ScCd3AlO6 (R3m) by r²SCAN => formation energy -2.19 eV/atom
Sr4SbAs (P4/mmm) by HSE06 => formation energy -0.94 eV/atom
Mg2Hg2Se3Te (P3m1) by HSE06 => formation energy -0.78 eV/atom
Sr2AuP (Fm-3m) by PBEsol+D3(BJ) => formation energy -0.94 eV/atom
Li2MgZnAs2 (P-4m2), superlattice with 1/1 periodicity by MS2 => formation energy -0.63 eV/atom
Ti2TaAl5 (I4/mmm) by HSE06 (remark: doubtful: it includes the strain energy of another functional's geometry) => formation energy -0.40 eV/atom
TaSi5C6 (P3m1) by HSE06 => formation energy -0.15 eV/atom
AgBC4N4 (silver tetracyanoborate) (P-43m) by PET-OMat-S (machine-learned potential) => formation energy 0.19 eV/atom
La2Ni2Al (Immm) by r2SCAN+rVV10 (remark: doubtful: it includes the strain energy of another functional's geometry) => formation energy -0.41 eV/atom
W3Rh (Pm-3m) by RPA@r2SCAN => formation energy 0.17 eV/atom
C3Ge2Si (Imm2) by PET-MAD-S 1.6 (machine-learned potential) => formation energy 0.52 eV/atom
Hg3Ga3TeSe2I3 (P31m) by PET-MAD-S 1.6+D3(BJ) (machine-learned potential) => formation energy -0.52 eV/atom
Zr3HfN2 (Amm2) by r²SCAN => formation energy -1.38 eV/atom
InPO4 (indium phosphate) (F-43m) by r²SCAN => formation energy -2.05 eV/atom
Y2ZnAl (P4/mmm) by r²SCAN => formation energy -0.45 eV/atom
Ti2NbAl5 (Pmmm) by r2SCAN+rVV10 => formation energy -0.45 eV/atom